Compound  Space group  Method  Remark  Net moment [μB per atom]
Na3Tm5Ag2Te10  P-3m1  HSEsol  4f moments left out  0.00
monoclinic CdCr2O5  C2/c, #15  PBE  -  0.50
rhombohedral Na2BrCl  R-3m, #166  PBE  -  0.00
cubic MgRh2Cu  Fm-3m, #225  PBE  -  0.00